formula & symmetry & system & functional & ⁶⁹Ga nuclear quadrupole coupling eQV_zz/h [MHz] & Voronoi spin population of the atom [electrons] \\
\hline
wurtzite gallium nitride & P6₃mc & manganese substituting for gallium neighboring a beryllium interstitial, charge +1, spin 5/2, about Cs symmetry, nucleus: Ga with 4 N at 1.91 to 2.00 Å and 1 Be at 2.61 Å, 3.49 Å from the atom with the most spin, mean of 2 alike & DD-PBE0 on HSE06 geometries & 21.3 & 0.006 \\